Calculated properties

Li8GeO6 (space group P6_3cm) by Boltzmann equation in r²SCAN => off-diagonal fraction κ_OD/κ_L at 300 K (BTE, r2SCAN) 11.00 %, ratio of κ_L in the most conductive direction to that in the least conductive at 300 K (Boltzmann transport, r²SCAN) 1.06, lowest principal lattice thermal conductivity at 300 K from the phonon Boltzmann equation with r2SCAN force constants 7.23 W m-1 K-1, mean relative spectral width of the phonon modes at 300 K from Boltzmann transport theory at the r²SCAN level 2.30 %, average lattice thermal conductivity at 300 K (r2SCAN) 7.5 W m-1 K-1
MnCo2Ga4 (space group R-3m) by DFT-r2SCAN => smallest unscreened plasma frequency for any polarisation direction 1.28 eV, largest principal plasma frequency 4.98 eV, a-axis plasma frequency 4.98 eV, plasma frequency ω_p along b 4.98 eV, plasma frequency for light polarized along c 1.28 eV, rms Fermi velocity 4.95 10⁵ m/s
ZrVC2(10-14) slab (space group R-3m) by DFT-r2SCAN => surface formation energy 1.37 J/m²
CsPaO3 (space group Pm-3m) by DFT-HSE06 => calculated E_g 4.78 eV